According to TASK, Sn2HfSiO6 [R3] (-1% biaxial strain in the (0001) plane) has a theoretical smallest direct gap of 4.477 eV.